Calculated properties

Q: What does PET-OMat-S (machine-learned potential) give for rhombohedral LaGaO3 (R-3c) (-0.75% uniaxial strain along [0001])?
A: The strain energy E$_s$ is 0.480 meV atom⁻¹ and the σ$_{uniaxial}$ (tensile > 0) is -1.725 GPa.